Simulation summary

| compound | symmetry | system | theory | DOS within ~0.2 eV of EF [states/eV per atom] |
|---|---|---|---|---|
| ordered Cd2PtIn0.5Al0.5 | P-6m2 | with the lattice vectors of Mg4Pt2InAl | r2SCAN+SOC | 0.226 |